First-principles data

Calculations on rock-salt LaSe (space group Fm-3m) (r2SCAN-optimized geometry) with LAK + Boltzmann transport with a constant relaxation time (remark: the same calculation in r2SCAN missed its lab check on Hall coefficients for a constant mean free path; without dispersion, so weakly bound layers or chains may lie too far apart) yield a low-field ordinary Hall constant at 295 K (positive if hole-like) of -3.14 ×10⁻¹⁰ m³/C.

Calculations on GaLa3 (space group Pm-3m) with PBEsol + Boltzmann transport with electron-phonon scattering (remark: the same calculation in r2SCAN missed its lab check on Hall coefficients for a constant mean free path; the lattice has imaginary phonons at 295 K in one or more functionals; the mean free path is too short for Boltzmann transport to be reliable; the phonons aren't converged) yield a low-field ordinary Hall constant at 295 K (positive if hole-like) of -0.675 ×10⁻¹⁰ m³/C and a phonon-limited Hall mobility μH at 295 K of 0.57 cm2/V·s.

Calculations on InCu2La2 (space group P4/mbm) (r2SCAN-optimized geometry) with r2SCAN+SOC + Boltzmann transport with a constant relaxation time (remark: the same calculation in r2SCAN missed its lab check on Hall coefficients for a constant mean free path; the mean Hall coefficient's sign depends on the scattering that is assumed) yield a 295 K ordinary Hall coeff. (low field, B along a, − for electrons, + for holes) of -1.44 ×10⁻¹⁰ m³/C, a 295 K low-field ordinary Hall coefficient (B along c, electrons negative, holes positive) of 0.724 ×10⁻¹⁰ m³/C and an ordinary Hall effect (OHE) coefficient averaged over orientations at 295 K (weak field, negative for electrons) of -0.716 ×10⁻¹⁰ m³/C.

With PBEsol + Boltzmann transport with a constant relaxation time, we obtain for Pt3NaO4 (space group Pm-3n) (r2SCAN-optimized geometry) (remark: the same calculation in r2SCAN missed its lab check on Hall coefficients for a constant mean free path) a low-field ordinary Hall constant at 295 K (positive if hole-like) of 1.29 ×10⁻¹⁰ m³/C.

With LAK + Boltzmann transport with a constant mean free path, we obtain for Os3LuB2 (space group P6/mmm) (r2SCAN-optimized geometry) (remark: the same calculation in r2SCAN missed its lab check; the mean Hall coefficient's sign depends on the scattering that is assumed) a 295 K ordinary Hall coeff. (low field, B along a, − for electrons, + for holes) of 0.146 ×10⁻¹⁰ m³/C, a 295 K low-field ordinary Hall coefficient (B along c, electrons negative, holes positive) of 1.83 ×10⁻¹⁰ m³/C and an ordinary Hall effect (OHE) coefficient averaged over orientations at 295 K (weak field, negative for electrons) of 0.706 ×10⁻¹⁰ m³/C.

With r2SCAN + Boltzmann transport with a constant mean free path, we obtain for Mo2TaB2 (space group P4/mbm) (r2SCAN-optimized geometry) (remark: this method missed its lab check) a 295 K ordinary Hall coeff. (low field, B along a, − for electrons, + for holes) of -1.89 ×10⁻¹⁰ m³/C, a 295 K low-field ordinary Hall coefficient (B along c, electrons negative, holes positive) of -2.12 ×10⁻¹⁰ m³/C and an ordinary Hall effect (OHE) coefficient averaged over orientations at 295 K (weak field, negative for electrons) of -1.97 ×10⁻¹⁰ m³/C.

Calculations on SnIrZr (space group P-62m) (r2SCAN-optimized geometry) with r2SCAN + Boltzmann transport with a constant relaxation time (remark: this method missed its lab check on Hall coefficients for a constant mean free path; so anisotropic that a polycrystal's value can lie far from the mean; numerically unsure, as it hardly conducts in one direction) yield a 295 K ordinary Hall coeff. (low field, B along a, − for electrons, + for holes) of 11.6 ×10⁻¹⁰ m³/C, a 295 K low-field ordinary Hall coefficient (B along c, electrons negative, holes positive) of 61.0 ×10⁻¹⁰ m³/C and an ordinary Hall effect (OHE) coefficient averaged over orientations at 295 K (weak field, negative for electrons) of 28.1 ×10⁻¹⁰ m³/C.

With r2SCAN+SOC + Boltzmann transport with a constant mean free path, we obtain for AlB2-type LuB2 (space group P6/mmm) (r2SCAN structure) (remark: the same calculation in r2SCAN missed its lab check) a 295 K ordinary Hall coeff. (low field, B along a, − for electrons, + for holes) of 0.403 ×10⁻¹⁰ m³/C, a 295 K low-field ordinary Hall coefficient (B along c, electrons negative, holes positive) of -0.577 ×10⁻¹⁰ m³/C and an ordinary Hall effect (OHE) coefficient averaged over orientations at 295 K (weak field, negative for electrons) of 0.076 ×10⁻¹⁰ m³/C.

Calculations on CsCl-type PtSc (r2SCAN-optimized geometry) with LAK + Boltzmann transport with a constant mean free path (remark: the same calculation in r2SCAN missed its lab check; the lattice has imaginary phonons at 295 K in one or more functionals) yield a low-field ordinary Hall constant at 295 K (positive if hole-like) of -0.046 ×10⁻¹⁰ m³/C.

Calculations on InPd2La2 (space group P4/mbm) (r2SCAN-optimized geometry) with LAK + Boltzmann transport with a constant mean free path (remark: the same calculation in r2SCAN missed its lab check; the mean Hall coefficient's sign depends on the scattering that is assumed) yield a 295 K ordinary Hall coeff. (low field, B along a, − for electrons, + for holes) of 0.796 ×10⁻¹⁰ m³/C, a 295 K low-field ordinary Hall coefficient (B along c, electrons negative, holes positive) of 2.25 ×10⁻¹⁰ m³/C and an ordinary Hall effect (OHE) coefficient averaged over orientations at 295 K (weak field, negative for electrons) of 1.28 ×10⁻¹⁰ m³/C.

With r2SCAN + Boltzmann transport with a constant mean free path, we obtain for B2 ZnLu (r2SCAN-optimized geometry) (remark: this method missed its lab check; the mean Hall coefficient's sign depends on the scattering that is assumed) a low-field ordinary Hall constant at 295 K (positive if hole-like) of 1.17 ×10⁻¹⁰ m³/C.

Calculations on hcp Sr (space group P6_3/mmc) with PBEsol + Boltzmann transport with electron-phonon scattering (remark: the same calculation in r2SCAN missed its lab check on Hall coefficients for a constant mean free path; may not be converged) yield a 295 K ordinary Hall coeff. (low field, B along a, − for electrons, + for holes) of 17.9 ×10⁻¹⁰ m³/C, a 295 K low-field ordinary Hall coefficient (B along c, electrons negative, holes positive) of 34.5 ×10⁻¹⁰ m³/C, an ordinary Hall effect (OHE) coefficient averaged over orientations at 295 K (weak field, negative for electrons) of 23.4 ×10⁻¹⁰ m³/C and a phonon-limited Hall mobility at 295 K from direction-averaged transport coefficients of 86 cm2/V·s.